Relaxed structures from a DFT study of cyclo[CH(SiH2)CHCHCHCH] adsorbed on Si/Ti-terminated Ti5Si3(0001)

They can include metastable forms and reference structures, such as a clean host or a free molecule. Learned potentials proposed many of the starting structures, and made any amorphous part.

A slab (C5H7Si37Ti54, net moment 3.1 μB), relaxed in rev-vdW-DF2 with the first 48 atoms held:
103
Lattice="12.894 0 0 -6.447 11.1665 0 0 0 25" pbc="T T F"
Si 6.447 0.807 6
Si 2.525 1.458 6
Si 10.369 1.458 6
Ti 0 1.858 6
Ti 4.838 2.793 6
Ti 8.056 2.793 6
Si 0 4.529 6
Si 3.922 5.18 6
Si 8.972 5.18 6
Ti 6.447 5.58 6
Ti -1.609 6.515 6
Ti 1.609 6.515 6
Si 6.447 8.251 6
Si -2.525 8.902 6
Si 2.525 8.902 6
Ti 0 9.303 6
Ti -4.838 10.237 6
Ti 4.838 10.237 6
Ti 4.298 0 7.276
Ti 8.596 0 7.276
Ti -2.149 3.722 7.276
Ti 2.149 3.722 7.276
Ti -4.298 7.444 7.276
Ti 4.298 7.444 7.276
Ti 1.609 0.929 8.552
Ti 11.285 0.929 8.552
Ti 6.447 1.864 8.552
Si 3.922 2.264 8.552
Si 8.972 2.264 8.552
Si 0 2.915 8.552
Ti 4.838 4.651 8.552
Ti 8.056 4.651 8.552
Ti 0 5.586 8.552
Si -2.525 5.987 8.552
Si 2.525 5.987 8.552
Si 6.447 6.637 8.552
Ti -1.609 8.373 8.552
Ti 1.609 8.373 8.552
Ti 6.447 9.308 8.552
Si -3.922 9.709 8.552
Si 3.922 9.709 8.552
Si 0 10.36 8.552
Ti 4.298 0 9.829
Ti 8.596 0 9.829
Ti -2.149 3.722 9.829
Ti 2.149 3.722 9.829
Ti -4.298 7.444 9.829
Ti 4.298 7.444 9.829
Ti 0.007 1.837 11.029
Ti 4.886 10.263 10.976
Si 6.456 0.761 11.096
Si 2.553 1.483 11.136
Si 10.336 1.482 11.107
Ti 4.873 2.795 11.084
Ti 8.027 2.809 11.09
Si 0.002 4.49 11.121
Si 3.91 5.176 11.056
Si 8.996 5.193 11.088
Ti 6.452 5.539 11.083
Ti -1.592 6.531 11.072
Ti 1.593 6.53 11.102
Si 6.453 8.212 11.14
Si -2.571 8.929 11.114
Ti 0.001 9.256 11.08
Ti -4.876 10.267 11.056
Si 2.575 8.933 11.169
Ti 4.306 0.036 12.535
Ti 10.704 3.726 12.534
Ti 2.208 3.782 12.539
Ti 4.306 7.323 12.508
Ti 8.589 7.411 12.538
Ti 8.608 0.033 12.559
Si 3.996 9.639 13.313
Ti 1.508 0.875 13.531
Ti 11.447 0.89 13.525
Ti 6.435 1.9 13.458
Si 0.028 2.983 13.522
Ti 4.825 4.655 13.469
Ti 8.084 4.655 13.485
Ti 0 5.639 13.466
Ti -1.568 8.356 13.457
Ti 1.659 8.447 13.625
Ti 6.457 9.376 13.607
Si -3.884 9.693 13.564
Si -0.018 10.34 13.625
Si 3.924 2.281 13.69
Si 8.948 2.289 13.699
Si -2.493 6.005 13.685
Si 6.457 6.597 13.679
Si 2.473 6.036 13.758
Si 2.461 10.553 15.183
C 12.843 0.035 15.271
H 2.025 9.03 15.466
H 0.845 0.633 15.599
C 11.489 0.594 15.623
C 6.365 9.808 15.809
H 7.251 9.187 15.982
H 7.981 0.125 16.113
H 11.444 1.567 16.126
C 5.074 9.45 16.125
C 4.17 10.633 16.166
H 4.773 8.454 16.455
H 3.857 10.79 17.221

A slab (C5H7Si37Ti54, net moment 0.5 μB), relaxed in rev-vdW-DF2 with the first 48 atoms held:
103
Lattice="12.894 0 0 -6.447 11.1665 0 0 0 25" pbc="T T F"
Si 6.447 0.807 6
Si 2.525 1.458 6
Si 10.369 1.458 6
Ti 0 1.858 6
Ti 4.838 2.793 6
Ti 8.056 2.793 6
Si 0 4.529 6
Si 3.922 5.18 6
Si 8.972 5.18 6
Ti 6.447 5.58 6
Ti -1.609 6.515 6
Ti 1.609 6.515 6
Si 6.447 8.251 6
Si -2.525 8.902 6
Si 2.525 8.902 6
Ti 0 9.303 6
Ti -4.838 10.237 6
Ti 4.838 10.237 6
Ti 4.298 0 7.276
Ti 8.596 0 7.276
Ti -2.149 3.722 7.276
Ti 2.149 3.722 7.276
Ti -4.298 7.444 7.276
Ti 4.298 7.444 7.276
Ti 1.609 0.929 8.552
Ti 11.285 0.929 8.552
Ti 6.447 1.864 8.552
Si 3.922 2.264 8.552
Si 8.972 2.264 8.552
Si 0 2.915 8.552
Ti 4.838 4.651 8.552
Ti 8.056 4.651 8.552
Ti 0 5.586 8.552
Si -2.525 5.987 8.552
Si 2.525 5.987 8.552
Si 6.447 6.637 8.552
Ti -1.609 8.373 8.552
Ti 1.609 8.373 8.552
Ti 6.447 9.308 8.552
Si -3.922 9.709 8.552
Si 3.922 9.709 8.552
Si 0 10.36 8.552
Ti 4.298 0 9.829
Ti 8.596 0 9.829
Ti -2.149 3.722 9.829
Ti 2.149 3.722 9.829
Ti -4.298 7.444 9.829
Ti 4.298 7.444 9.829
Ti 8.025 2.81 11.015
Si 6.446 0.775 11.095
Si 2.56 1.479 11.11
Si 10.319 1.486 11.128
Ti -0.006 1.827 11.091
Ti 4.865 2.812 11.057
Si -0.002 4.501 11.079
Si 8.998 5.196 11.099
Ti 6.442 5.545 11.053
Ti -1.584 6.533 11.087
Ti 1.57 6.537 11.057
Si 6.448 8.207 11.113
Si -2.553 8.919 11.088
Si 2.544 8.916 11.073
Ti -0.004 9.272 11.082
Ti -4.866 10.255 11.082
Ti 4.859 10.255 11.091
Si 3.889 5.199 11.156
Ti 2.119 3.721 12.54
Ti -2.125 3.759 12.537
Ti -4.273 7.449 12.542
Ti 4.277 7.474 12.531
Ti 2.13 11.125 12.537
Ti -2.141 11.152 12.541
Ti 1.611 8.388 13.449
Ti 1.604 0.934 13.473
Ti 11.287 0.926 13.477
Ti 6.439 1.863 13.504
Si 8.983 2.257 13.523
Ti 8.038 4.656 13.514
Ti -0.013 5.567 13.461
Ti -1.637 8.387 13.474
Ti 6.441 9.328 13.462
Si 3.927 2.272 13.617
Ti 4.818 4.684 13.626
Si 2.464 6.018 13.611
Si 6.448 6.655 13.603
Si -0.009 2.876 13.709
Si -2.495 6.014 13.71
Si -3.959 9.733 13.687
Si 3.95 9.733 13.715
Si -0.01 10.317 13.703
Si 6.61 3.624 15.285
H 6.693 2.05 15.477
H 8.055 4.282 15.454
H 3.582 4.229 15.96
H 3.918 6.887 15.984
C 4.474 4.774 16.273
C 4.616 6.148 16.372
C 5.665 4.15 16.922
C 5.813 6.451 17.111
H 6.183 7.455 17.311
H 5.523 3.239 17.517
C 6.41 5.279 17.49
H 7.349 5.179 18.032

A slab (C5H7Si37Ti54, net moment 1.9 μB), relaxed in rev-vdW-DF2 with the first 48 atoms held:
103
Lattice="12.894 0 0 -6.447 11.1665 0 0 0 25" pbc="T T F"
Si 6.447 0.807 6
Si 2.525 1.458 6
Si 10.369 1.458 6
Ti 0 1.858 6
Ti 4.838 2.793 6
Ti 8.056 2.793 6
Si 0 4.529 6
Si 3.922 5.18 6
Si 8.972 5.18 6
Ti 6.447 5.58 6
Ti -1.609 6.515 6
Ti 1.609 6.515 6
Si 6.447 8.251 6
Si -2.525 8.902 6
Si 2.525 8.902 6
Ti 0 9.303 6
Ti -4.838 10.237 6
Ti 4.838 10.237 6
Ti 4.298 0 7.276
Ti 8.596 0 7.276
Ti -2.149 3.722 7.276
Ti 2.149 3.722 7.276
Ti -4.298 7.444 7.276
Ti 4.298 7.444 7.276
Ti 1.609 0.929 8.552
Ti 11.285 0.929 8.552
Ti 6.447 1.864 8.552
Si 3.922 2.264 8.552
Si 8.972 2.264 8.552
Si 0 2.915 8.552
Ti 4.838 4.651 8.552
Ti 8.056 4.651 8.552
Ti 0 5.586 8.552
Si -2.525 5.987 8.552
Si 2.525 5.987 8.552
Si 6.447 6.637 8.552
Ti -1.609 8.373 8.552
Ti 1.609 8.373 8.552
Ti 6.447 9.308 8.552
Si -3.922 9.709 8.552
Si 3.922 9.709 8.552
Si 0 10.36 8.552
Ti 4.298 0 9.829
Ti 8.596 0 9.829
Ti -2.149 3.722 9.829
Ti 2.149 3.722 9.829
Ti -4.298 7.444 9.829
Ti 4.298 7.444 9.829
Ti 0.011 1.808 11.024
Ti 4.886 10.262 11.036
Si 6.437 0.78 11.071
Si 2.552 1.478 11.063
Ti 4.866 2.812 11.09
Ti 8.039 2.803 11.101
Si -0.006 4.465 11.144
Si 3.897 5.196 11.08
Si 8.988 5.198 11.089
Ti 6.443 5.55 11.089
Ti -1.589 6.524 11.083
Ti 1.581 6.523 11.078
Si 6.452 8.22 11.087
Si -2.559 8.92 11.099
Ti 0.006 9.273 11.092
Ti -4.857 10.251 11.051
Si 10.356 1.475 11.176
Si 2.571 8.929 11.157
Ti 4.249 0.057 12.524
Ti 8.559 0.055 12.483
Ti 2.197 3.723 12.529
Ti 10.663 3.737 12.545
Ti 4.33 7.402 12.532
Ti 8.575 7.438 12.544
Ti 1.55 0.931 13.419
Ti 6.424 1.891 13.447
Si -0.021 3.009 13.417
Si 3.905 9.702 13.401
Ti 4.816 4.672 13.474
Ti 8.049 4.652 13.476
Ti -0.003 5.671 13.455
Ti -1.632 8.332 13.46
Ti 1.57 8.346 13.549
Ti 6.442 9.363 13.464
Si -3.937 9.726 13.615
Si -0.117 10.332 13.607
Si 3.941 2.296 13.724
Si 8.927 2.289 13.719
Si -2.518 5.997 13.697
Si 2.498 6.003 13.699
Si 6.45 6.614 13.717
Ti 11.44 0.871 13.969
Si 1.896 10.557 14.853
H 1.933 9.007 15.334
C 0.252 0.898 15.566
H 1.349 1.067 15.582
H 6.668 9.82 15.628
C 6.086 10.762 15.589
C -0.722 1.844 16.032
C 4.753 10.929 16.091
H -0.558 2.909 16.169
H 1.838 11.15 16.223
C 10.984 1.141 16.335
H 4.085 10.107 16.335
H 10.063 1.588 16.702

A slab (C5H7Si37Ti54, net moment 2.7 μB), relaxed in rev-vdW-DF2 with the first 48 atoms held:
103
Lattice="12.894 0 0 -6.447 11.1665 0 0 0 25" pbc="T T F"
Si 6.447 0.807 6
Si 2.525 1.458 6
Si 10.369 1.458 6
Ti 0 1.858 6
Ti 4.838 2.793 6
Ti 8.056 2.793 6
Si 0 4.529 6
Si 3.922 5.18 6
Si 8.972 5.18 6
Ti 6.447 5.58 6
Ti -1.609 6.515 6
Ti 1.609 6.515 6
Si 6.447 8.251 6
Si -2.525 8.902 6
Si 2.525 8.902 6
Ti 0 9.303 6
Ti -4.838 10.237 6
Ti 4.838 10.237 6
Ti 4.298 0 7.276
Ti 8.596 0 7.276
Ti -2.149 3.722 7.276
Ti 2.149 3.722 7.276
Ti -4.298 7.444 7.276
Ti 4.298 7.444 7.276
Ti 1.609 0.929 8.552
Ti 11.285 0.929 8.552
Ti 6.447 1.864 8.552
Si 3.922 2.264 8.552
Si 8.972 2.264 8.552
Si 0 2.915 8.552
Ti 4.838 4.651 8.552
Ti 8.056 4.651 8.552
Ti 0 5.586 8.552
Si -2.525 5.987 8.552
Si 2.525 5.987 8.552
Si 6.447 6.637 8.552
Ti -1.609 8.373 8.552
Ti 1.609 8.373 8.552
Ti 6.447 9.308 8.552
Si -3.922 9.709 8.552
Si 3.922 9.709 8.552
Si 0 10.36 8.552
Ti 4.298 0 9.829
Ti 8.596 0 9.829
Ti -2.149 3.722 9.829
Ti 2.149 3.722 9.829
Ti -4.298 7.444 9.829
Ti 4.298 7.444 9.829
Ti 4.868 2.812 11.034
Ti 4.872 10.256 11.024
Si 6.452 0.785 11.071
Si 10.337 1.481 11.072
Ti -0.001 1.828 11.077
Ti 8.034 2.822 11.077
Si 0.006 4.502 11.091
Si 3.902 5.194 11.077
Si 9.016 5.205 11.105
Ti 6.459 5.544 11.085
Ti -1.573 6.541 11.081
Ti 1.591 6.54 11.091
Si 6.45 8.212 11.086
Si -2.556 8.927 11.097
Si 2.571 8.929 11.12
Ti 0.008 9.274 11.095
Ti -4.873 10.258 11.064
Si 2.571 1.485 11.2
Ti 8.567 0.024 12.533
Ti -2.106 3.719 12.548
Ti 2.146 3.772 12.538
Ti 4.314 7.407 12.536
Ti -4.295 7.464 12.548
Ti -2.093 11.155 12.524
Ti 11.33 0.922 13.395
Ti 6.474 1.898 13.427
Ti 4.865 4.659 13.437
Si 3.962 2.292 13.529
Ti 8.098 4.667 13.482
Ti 0.016 5.591 13.469
Ti -1.599 8.386 13.469
Ti 1.608 8.375 13.47
Ti 6.458 9.304 13.477
Si 3.924 9.714 13.545
Si -3.927 9.772 13.618
Si 8.972 2.288 13.663
Si 0.048 2.87 13.669
Si -2.481 6.011 13.667
Si 2.507 6.015 13.719
Si 6.466 6.603 13.693
Si 0.013 10.33 13.728
Ti 1.738 0.987 14.391
Si 6.08 10.909 15.328
H 6.244 9.358 15.513
H 4.45 1.189 16.038
H 2.848 3.367 16.122
C 3.376 1.182 16.193
H 11.456 0.161 16.305
C 2.531 2.338 16.267
C 2.594 0.036 16.386
C 1.224 1.921 16.542
H -3.495 10.181 16.474
C 1.218 0.461 16.622
H 0.361 2.56 16.709
H -5.818 11.104 17.384

A slab (C5H7Si37Ti54, net moment 2.8 μB), relaxed in rev-vdW-DF2 with the first 48 atoms held:
103
Lattice="12.894 0 0 -6.447 11.1665 0 0 0 25" pbc="T T F"
Si 6.447 0.807 6
Si 2.525 1.458 6
Si 10.369 1.458 6
Ti 0 1.858 6
Ti 4.838 2.793 6
Ti 8.056 2.793 6
Si 0 4.529 6
Si 3.922 5.18 6
Si 8.972 5.18 6
Ti 6.447 5.58 6
Ti -1.609 6.515 6
Ti 1.609 6.515 6
Si 6.447 8.251 6
Si -2.525 8.902 6
Si 2.525 8.902 6
Ti 0 9.303 6
Ti -4.838 10.237 6
Ti 4.838 10.237 6
Ti 4.298 0 7.276
Ti 8.596 0 7.276
Ti -2.149 3.722 7.276
Ti 2.149 3.722 7.276
Ti -4.298 7.444 7.276
Ti 4.298 7.444 7.276
Ti 1.609 0.929 8.552
Ti 11.285 0.929 8.552
Ti 6.447 1.864 8.552
Si 3.922 2.264 8.552
Si 8.972 2.264 8.552
Si 0 2.915 8.552
Ti 4.838 4.651 8.552
Ti 8.056 4.651 8.552
Ti 0 5.586 8.552
Si -2.525 5.987 8.552
Si 2.525 5.987 8.552
Si 6.447 6.637 8.552
Ti -1.609 8.373 8.552
Ti 1.609 8.373 8.552
Ti 6.447 9.308 8.552
Si -3.922 9.709 8.552
Si 3.922 9.709 8.552
Si 0 10.36 8.552
Ti 4.298 0 9.829
Ti 8.596 0 9.829
Ti -2.149 3.722 9.829
Ti 2.149 3.722 9.829
Ti -4.298 7.444 9.829
Ti 4.298 7.444 9.829
Ti 0.002 1.834 11.025
Si 3.92 5.167 11.041
Ti 4.861 10.237 11.039
Si 6.459 0.748 11.115
Si 2.55 1.488 11.14
Si 10.333 1.473 11.094
Ti 4.881 2.787 11.088
Ti 8.023 2.804 11.09
Si 0.002 4.487 11.127
Si 8.997 5.19 11.086
Ti 6.457 5.533 11.068
Ti -1.591 6.533 11.073
Ti 1.592 6.517 11.103
Si 6.456 8.198 11.132
Si -2.581 8.932 11.112
Si 2.549 8.914 11.139
Ti -0.017 9.247 11.061
Ti -4.881 10.273 11.051
Ti 4.279 0.04 12.533
Ti 10.705 3.729 12.528
Ti 2.229 3.807 12.541
Ti 4.278 7.304 12.482
Ti 8.595 7.412 12.532
Ti 8.634 0.004 12.562
Ti 1.509 0.889 13.545
Ti 11.488 0.928 13.46
Ti 6.45 1.873 13.484
Si 0.045 3.012 13.505
Ti 8.071 4.642 13.475
Ti 4.83 4.662 13.464
Ti -0.006 5.651 13.466
Ti -1.582 8.359 13.458
Si 3.997 9.582 13.469
Si 6.452 6.604 13.642
Ti 1.621 8.459 13.609
Ti 6.448 9.412 13.6
Si -3.892 9.686 13.581
Si -0.04 10.35 13.574
Si 3.936 2.289 13.691
Si 8.957 2.28 13.688
Si -2.5 6.003 13.687
Si 2.461 6.058 13.784
C 12.768 0.044 15.243
Si 2.278 10.641 15.175
C 11.4 0.608 15.546
H 1.89 9.096 15.452
C 4.85 9.417 15.539
H 0.76 0.602 15.643
C 6.266 9.759 15.631
H 4.521 8.43 15.877
C 4.041 10.645 15.995
H 7.784 0.154 16.139
H 11.337 1.572 16.064
H 6.964 9.299 16.333
H 3.93 10.605 17.102
